At the transition-state theory on r²SCAN+rVV10 level, dicarbonyl(cyclopentadienyl)(ethyl)ruthenium adsorbed on amorphous SiO2 with 4.1×10¹⁴ OH/cm² (1.45 nm² cell) (remark: not checked against measurements; one patch of a glass that a learned potential made; the slab has a lower form) shows a Arrhenius activation energy of molecular desorption (250 °C) of 0.96 eV, a log10 of the prefactor of molecular desorption in s⁻¹ (250 °C) of 19.2, a log10 of the rate constant of molecular desorption in s⁻¹ (150 °C) of 7.8, a log10 of the rate constant of molecular desorption in s⁻¹ (250 °C) of 10.0, a log10 of the rate constant of molecular desorption in s⁻¹ (350 °C) of 11.4 and a log10 of the rate constant of molecular desorption in s⁻¹ (450 °C) of 12.5.